First-principles data

Calculations on a neutral Rh-on-Hf antisite defect in HfRhP in P31m, No. 157 (calculated in a cell of 27 atoms) with DFT (LDA) yield a N(E) within ~0.4 eV of E<sub>F</sub> of 0.533 states/eV per atom. With DFT (r2SCAN), we obtain for Ti<sub>4</sub>Al<sub>7</sub>Ge in C2, No. 5 (middle dopant–dopant configuration) a N(E) within ~0.4 eV of E<sub>F</sub> of 0.463 states/eV per atom and a pair binding energy (negative = bound) of 0.088 eV. With DFT (PBEsol), we obtain for In<sub>7</sub>N<sub>3</sub>P<sub>3</sub>As in Cm, No. 8 (remark: doubtful: it relaxed to a cell whose proportions differ from the given one's by over 8%) a N(E) within ~0.4 eV of E<sub>F</sub> of 0.049 states/eV per atom. With DFT (PBEsol), we obtain for BaPdP in P2<sub>1</sub>3, No. 198 a N(E) within ~0.4 eV of E<sub>F</sub> of 0.420 states/eV per atom. Calculations on Nb<sub>8</sub>RuAl<sub>3</sub>C<sub>4</sub> in Imm2, No. 44 with TASK yield a N(E) within ~0.4 eV of E<sub>F</sub> of 0.361 states/eV per atom. Calculations on a neutral missing Si atom in Zr<sub>3</sub>C<sub>2</sub>Si in P6<sub>3</sub>/mmc, No. 194 (calculated in a cell of 36 atoms) with DFT (r2SCAN) yield a N(E) within ~0.4 eV of E<sub>F</sub> of 0.298 states/eV per atom. Calculations on a neutral N vacancy (site 3 of 4) in TaW3N4 in Pmm2 (32-atom cell) with r2SCAN+D3(BJ)-ATM+SOC yield a N(E) within ~0.4 eV of E<sub>F</sub> of 0.405 states/eV per atom. Calculations on a neutral missing Ta atom in TaNb<sub>2</sub>W<sub>4</sub>Mo in Pmmm, No. 47 (calculated in a cell of 32 atoms) with HISS yield a N(E) within ~0.4 eV of E<sub>F</sub> of 0.482 states/eV per atom. With DFT (PBEsol), we obtain for a neutral Sn-on-Ti antisite defect in ordered Zr<sub>1.5</sub>Ti<sub>0.5</sub>CSn in P3m1, No. 156 (calculated in a cell of 32 atoms) a N(E) within ~0.4 eV of E<sub>F</sub> of 0.414 states/eV per atom. Calculations on a substitutional Y impurity at the Pb site in lead dioxide (PbO<sub>2</sub>) in Pnma, No. 62 (1 out of 8) with DFT (r2SCAN) yield a N(E) within ~0.4 eV of E<sub>F</sub> of 0.808 states/eV per atom. Calculations on a substitutional N impurity at the O site in a sheet of tin monoxide (SnO) (doped with 25% nitrogen) with DFT (PBEsol) yield a N(E) within ~0.4 eV of E<sub>F</sub> of 0.437 states/eV per atom. Calculations on a substitutional Li impurity at the Zn site in ZrZnInAl in Pmmm, No. 47 (1 out of 8) with DFT (PBEsol) yield a N(E) within ~0.4 eV of E<sub>F</sub> of 0.289 states/eV per atom. With optPBE-vdW, we obtain for a neutral Ba vacancy in Ba2Au3InGa4 in P-4m2 (30-atom cell) a N(E) within ~0.4 eV of E<sub>F</sub> of 0.523 states/eV per atom. Calculations on a substitutional Ga impurity at the Co site (site 1 of 5) in Fe<sub>3</sub>Co<sub>5</sub> in P4mm, No. 99 (1 out of 20) with DFT (PBEsol) yield a N(E) within ~0.4 eV of E<sub>F</sub> of 0.970 states/eV per atom, a spin polarization ratio near the Fermi energy of -57.68 %, a total magnetic moment per cell of 62.65 μ_B and a largest local spin magnetic moment μ<sub>spin</sub> of 2.719 μ_B. Calculations on TiNb<sub>5</sub>Ta<sub>2</sub>C<sub>6</sub> in Amm2, No. 38 with MS0 yield a N(E) within ~0.4 eV of E<sub>F</sub> of 0.427 states/eV per atom. With DFT (PBEsol), we obtain for a neutral Ag vacancy (site 3 of 3) in Ba6Ag5Ga in C2/m (24-atom cell) a N(E) within ~0.4 eV of E<sub>F</sub> of 0.812 states/eV per atom.